DFT results

MoP [P6̄m2, #187], -2.4% uniaxial strain along [0001], other dimensions held / DFT (LDA) / density of states within about 0.2 eV of the Fermi level 0.387 states/eV per atom / mean Fermi velocity 6.288 10⁵ m/s / energy relative to the unstrained cell 14.37 meV/atom / uniaxial stress, positive in tension -13.76 GPa
GeSi2N4 [Pm] / DFT (LDA) (remark: doubtful) / mean electron mass 0.58 m_e